Formula  Symmetry  Method  Atomic volume [Å3/atom]
MgYCl₄  No. 164  r²SCAN+rVV10  23.7